Q: What does r²SCAN+rVV10 give for the band of the antisymmetric C-H stretch of CH3 bonded to N (the higher in wavenumber of 2 such; 9 modes per cell) at the reacting site after the step HfCp(NMe2)3 → Hf(C5H5)(NMe2)2* + NMe2* on clean Si(100)-p(2×2) with buckled dimers (1.2 nm² cell) (remark: the product may have lower forms)?
A: The mean bond distance of the stretching bonds is 1.094 angstrom and the Cartesian harmonic force constant k coupling the two atoms along their bond is 29.1 eV/Å².

Task: estimate the rev-vdW-DF2 result for the band of the antisymmetric N-C stretch of CH2 bonded to C and N (mixed with the skeletal bend at CH2 bonded to two C; 2 modes per cell) at the reacting site after the step O-H* + SiMe3(NC4H8) → O-SiMe2(NC4H8)* + CH4 on amorphous SiO2 with 4.1 OH per nm² (1.5 nm² cell) (remark: one small patch, and a learned potential made the glass; the product may have lower forms).
Answer: mean bond distance of the stretching bonds 1.503 angstrom

Task: estimate the rev-vdW-DF2 result for the band of the antisymmetric N-H stretch of weakly hydrogen-bonded NH2 bonded to Si (7 modes per cell) at the reacting site before the step N-H* + HfI4 → N-HfI3* + HI on β-Si3N4(0001) surface terminated with 6.0 NH2 and 6.0 NH per nm² (1.5 nm² cell).
Answer: mean bond distance of the stretching bonds 1.021 angstrom

Q: What does DFT (PBEsol) give for the band of the antisymmetric Pt-C stretch of CH3 bonded to Pt (one mode per cell) at the reacting site after the step Pt(MeCp)Me3 → Pt(MeCp)Me2* + Me* on Ru(0001), with a quarter layer of O in hcp hollows (2×2) (1.0 nm² cell) (remark: the product may have lower forms)?
A: The mean bond distance of the stretching bonds is 2.076 angstrom.